We ran PET-OMat-S (machine-learned potential) on orthorhombic AuCoSn$_{8}$ in C222, orthorhombic and found that its E$_{form}$ is -0.09 eV atom⁻¹.
We ran LDA on monoclinic Ti$_{4}$CN in P2/c, monoclinic and found that its E$_{form}$ is -1.24 eV atom⁻¹.
When cubic MnFeCoIn in F-43m, cubic is calculated with PET-OMat-S (machine-learned potential), the E$_{form}$ is 0.16 eV atom⁻¹.
We ran MS2 on HfZrMo2Si2 in Pmc21 (remark: doubtful: it includes the strain energy of another functional's geometry) and found that its E$_{form}$ is -0.66 eV atom⁻¹.